When Sb substituting for Se (site 4 of 8) in WTiMo2Se8 (space group Cm) (1 in 16) is calculated with r2SCAN+D3(BJ), the electronic DOS in a window of about ±0.4 eV centered on the Fermi energy is 0.314 states/eV per atom.
When a neutral Sc_{i} center in Sc4SbTe3 (space group I4/mmm) (32-atom cell) is calculated with DFT-HSE06, the electronic DOS in a window of about ±0.4 eV centered on the Fermi energy is 0.567 states/eV per atom.
We ran DFT-PBEsol on a Ni_{Cu} center in Cu3AsS4 (space group P-43m) (1 in 12) and found that its electronic DOS in a window of about ±0.4 eV centered on the Fermi energy is 0.433 states/eV per atom.
We ran HISS on Cu3AgO4 (space group Pmmm) (remark: doubtful: a missing or small moment may come from starting with too little spin, or none) and found that its electronic DOS in a window of about ±0.4 eV centered on the Fermi energy is 0.346 states/eV per atom.